hybrid DFT (HSE06) gives HfO6Sc2Sr in R-3, #148 a calculated direct gap Eg,dir of 6.282 eV, a G_VRH of 73.95 GPa, a VRH Young's modulus of 189.2 GPa, an elastic constant C11 of 271.0 GPa, an elastic constant C12 of 109.7 GPa and an elastic constant C13 of 71.97 GPa. PBEsol+D3(BJ) gives Kr (krypton) in Im-3m, #229 a me* of 0.47 m_0. In experiments on Kr (solid, Fm-3m), the electron mass is 0.5 m_e (from Wannier series of methyl iodide impurity, impurity absorption spectra). DFT (r2SCAN) gives Ba2Sr2Zn in I4/mmm, #139 (+1.5% uniaxial strain parallel to [100]) an electronic DOS in a window of about ±0.2 eV centered on the Fermi energy of 1.175 states/eV per atom, a strain energy of 0.776 meV/atom and a uniaxial tensile stress (negative in compression) of 0.337 GPa. DFT (PBEsol) gives In2Ga2PSb3 in P3m1 an enthalpy of formation of -0.04 eV/atom. hybrid DFT (HSE06) predicts that MgZr3Ir2NiIn2 in Amm2 has a cell volume per atom of 18.2 Å³/atom. hybrid DFT (HSE06) gives AgAuMo16 in C2/m, #12 (+0.8% uniaxial strain parallel to [100]) an electronic DOS in a window of about ±0.4 eV centered on the Fermi energy of 0.662 states/eV per atom. hybrid DFT (HSE06) predicts that BeSe4Zn3 in P-43m, #215 (-3% uniaxial strain parallel to [001]) has a calculated direct gap Eg,dir of 2.866 eV, a mh* (harmonic average over directions) of 0.375 m_0, a strain energy of 3.582 meV/atom and a uniaxial tensile stress (negative in compression) of -1.716 GPa. DFT (LDA) gives CaCo5 in P6/mmm (remark: doubtful: it includes the strain energy of another functional's geometry) an enthalpy of formation of 0.16 eV/atom.